Compound, Space group, Theory, Formation energy referenced to the R3 phases of GaAl3O6 and GaIn3O6 [meV per atom]
GaAl2InO6, R3, vdW-DF-cx, 45.20